DFT results

Sr3As4(010)/CsPbCl3(110) heterojunction; r2SCAN+rVV10 with HSE06 band edges (remark: this method missed its lab check); conduction band discontinuity ΔE_c (positive if higher in Sr3As4) 0.33 eV
inverse spinel magnesium gallate [Imma], Fe on the Mg site (FeMg); r2SCAN with HSE06 band edges; (+3/+2) thermodynamic transition level above the valence band edge 0.32 eV
CsCl-type YIr; r2SCAN meta-GGA; average iridium spin moment with its induced spin polarisation included 0.12 μ_B
tetragonal NiRh4Pd [P4/mmm]; r2SCAN meta-GGA; T_Curie 383 K
orthorhombic Pd2PtGa [Fmmm]; r2SCAN meta-GGA; zz component of the Pt electric-field-gradient tensor in its principal axis system -5.66 ×10²¹ V/m²; η_Q(Pt) 0.61
tetragonal Ca2Co3As4 [P-4m2]; r2SCAN with spin–orbit coupling; orbital contribution to the Ca magnetic moment with spins oriented along the c axis 0.001 μ_B; m_orb(Ca) for M ∥ a 0.002 μ_B
orthorhombic Ta6Mo5Ir [Immm]; r2SCAN meta-GGA; zz component of the Ir electric-field-gradient tensor in its principal axis system 2.68 ×10²¹ V/m²; η_Q(Ir) 0.03; Ir quadrupolar coupling constant C_Q (absolute value) 52.8 MHz; frequency of the uppermost Ir NQR line 26.4 MHz
MnSbO4 [I41md]; r2SCAN+U; VBM-referenced center of mass of the occupied Mn 3d partial DOS -4.09 eV; VBM-referenced center of mass of the occupied Sb 5s partial DOS -9.61 eV; VBM-referenced center of mass of the occupied Sb 5p partial DOS -6.25 eV
OsBr2Cl2 [Cmmm]; r2SCAN with spin–orbit coupling; orbital contribution to the Os magnetic moment with spins oriented along the c axis 0.146 μ_B; orbital contribution to the Cl magnetic moment with spins oriented along the c axis 0.027 μ_B; orbital moment μ_L of Os for b-axis magnetisation 0.116 μ_B; orbital moment μ_L of Cl for b-axis magnetisation 0.027 μ_B
triclinic Zn2CrTa2O8 [P-1]; r2SCAN meta-GGA; antiferromagnetic-to-paramagnetic transition temperature 16 K; mean-field critical temperature 146 K; Weiss temperature -146 K; energy width of the spin-wave spectrum 16 meV; fastest spin-wave speed 6.3 km s⁻¹; spin-wave velocity along the slowest direction 0.31 km s⁻¹
orthorhombic CuHgTeCl [Pbam]; r2SCAN+rVV10; Hg quadrupolar coupling constant C_Q (absolute value) 497 MHz; frequency of the uppermost Hg NQR line 249 MHz
tetragonal Y2FePdC [P4/mmm]; r2SCAN with spin–orbit coupling; orbital contribution to the Fe magnetic moment with spins oriented along the c axis 0.048 μ_B; m_orb(Fe) for M ∥ a 0.025 μ_B
orthorhombic MnPtZn4 [Cmmm]; r2SCAN with spin–orbit coupling; orbital contribution to the Mn magnetic moment with spins oriented along the c axis 0.015 μ_B; local orbital moment on Mn with [1 0.46 0] as the spin quantisation axis 0.018 μ_B
monoclinic PdAgAu2Sn6 [P21/c], 197Au Mössbauer parameters; r2SCAN meta-GGA; Mössbauer quadrupole splitting of gold 1.23 mm/s; zz component of the Au electric-field-gradient tensor in its principal axis system 11.6 ×10²¹ V/m²; η_Q(Au) 0.16
orthorhombic NaCuZrS3 [Cmcm], Mg on the Na site (MgNa); r2SCAN with HSE06 band edges (remark: further charges may be stable); number of unpaired electrons (q = +1) 0.00; number of unpaired electrons (q = 0) 1
Cu–CdTe(001) interface; r2SCAN with HSE06 band edges (remark: this method failed a lab check: a barrier's change between two contacts on one III–V crystal; this method failed a lab check: a barrier's change between two nitrides or other such compounds on Si or Ge); Schottky barrier to the conduction band 0.27 eV; Schottky barrier to the valence band 0.97 eV [measured: Cu on CdTe: Schottky barrier for electrons = 0.82 eV (300 K, n-type, highest reported value), Schottky barrier for holes = 0.95 eV]
melt-quenched amorphous Fe–Co–B–C (62 at.% Fe, 9 at.% Co, 20 at.% B and 9 at.% C); r2SCAN meta-GGA (remark: a learned potential made the glass; the density missed its lab check); mean coordination by solid-angle shells 11.670; mean bond length by solid-angle shells 2.406 Å
tetragonal ordered Hf0.5Ti0.5CoIrZn [P-4m2], 193Ir Mössbauer parameters; r2SCAN meta-GGA; Mössbauer quadrupole splitting of iridium -0.20 mm/s; zz component of the Ir electric-field-gradient tensor in its principal axis system -1.23 ×10²¹ V/m²; η_Q(Ir) 0.47
cubic PrPt2 [Fd-3m]; PBE0; E_f -1.17 eV per atom
monoclinic Fe4CoRh [C2/m]; r2SCAN with spin–orbit coupling; local orbital moment on Co with [0.28 0 1] as the spin quantisation axis 0.071 μ_B; local orbital moment on Rh with [0.28 0 1] as the spin quantisation axis 0.060 μ_B; local orbital moment on Co with [1 0 −0.27] as the spin quantisation axis 0.070 μ_B; local orbital moment on Rh with [1 0 −0.27] as the spin quantisation axis 0.056 μ_B
monoclinic Ba2LaTaO6 [P21/c], Ba-on-La antisite (BaLa), at the chemical potential limit most favorable to the defect; r2SCAN with HSE06 band edges (remark: further charges may be stable); formation energy (charge 0, Fermi level at VBM) 1.21 eV; formation energy (charge -1, Fermi level at VBM) 2.29 eV
rhombohedral Ba7Zr(BO3)6 [R-3], O self-interstitial (O_{i}); r2SCAN with HSE06 band edges (remark: further charges may be stable); (0/-2) thermodynamic transition level above the valence band edge 2.68 eV; (0/-2) thermodynamic transition level below the conduction band edge 3.06 eV
trigonal Zn3In2S6 [P3m1]; HSE06 with spin–orbit coupling; S_c (undoped, 600 K) -707 μV K⁻¹; S_c (undoped, 900 K) -489 μV K⁻¹
rhombohedral Cs2CaZn3F12 [R-3m]; HSE06 hybrid DFT; calculated energy band gap 0.14 eV